DFT results

compound	space group	case	functional	remark	result
MoP	No. 187	potassium impurity atoms dissolved, chemical potentials bounded by the elemental phases or spontaneous vacancy formation, competing compounds not considered	PBEsol on r²SCAN geometries	the same calculation in r2SCAN missed its lab check; this route is in doubt	equilibrium E_a for Mo-vacancy-assisted diffusion from the ground-state site, Mo-rich 6.07 eV; Q (V_Mo mechanism, equilibrium, P-rich, from the most stable site) 4.54 eV
Mo3Si	No. 223	ruthenium impurity atoms dissolved, chemical potentials bounded by the elemental phases or spontaneous vacancy formation, competing compounds not considered	RPBE on r²SCAN geometries	the same calculation in r2SCAN missed its lab check; this route is in doubt	equilibrium E_a for Mo-vacancy-assisted diffusion from the ground-state site, Mo-rich 4.44 eV; Q (V_Mo mechanism, equilibrium, Si-rich, from the most stable site) 3.97 eV
MoN	No. 62	lithium impurity atoms dissolved, chemical potentials bounded by the elemental phases or spontaneous vacancy formation, competing compounds not considered	r²SCAN	this method missed its lab check; the perfect host can distort, which makes this less sure; this route is in doubt	equilibrium E_a for Mo-vacancy-assisted diffusion from the ground-state site, Mo-rich 3.41 eV; Q (V_Mo mechanism, equilibrium, N-rich, from the most stable site) 2.38 eV
Mo2C	No. 60	calcium impurity atoms dissolved, chemical potentials bounded by the elemental phases or spontaneous vacancy formation, competing compounds not considered	PBEsol on r²SCAN geometries	the same calculation in r2SCAN missed its lab check	equilibrium E_a for Mo-vacancy-assisted diffusion from the ground-state site, Mo-rich 5.49 eV; Q (V_Mo mechanism, equilibrium, C-rich, from the most stable site) 5.18 eV